Simulation summary

When the (110) surface of RhPtPb4 in Cmme (10.1 Å film) is calculated with GGA-PBE, the mean nearest-neighbour (NN) spacing is 2.817 Å, the z$_{max}$ − z$_{min}$ of the slab's atomic positions is 9.448 Å and the minimum distance between any two atoms is 2.720 Å.
We ran GW (G₀W₀@PBE) on half-Heusler TiCoAs in No. 216 and found that its calculated energy gap is 1.61 eV.
We ran GGA-PBEsol on the neutral point defect $\mathrm{Va_{Cd}}$ (next to 4 S) in Cd$_2$SSe in No. 156 (32-atom cell) and found that its average outward breathing displacement of the defect's nearest neighbours is -0.069 Å and its max. displacement of host atoms is 0.146 Å.
When In2AlAs2Sb in Imm2 is calculated with PET-OMAD-S+D3(BJ) (machine-learned potential), the V/N is 27.5 Å^3/atom.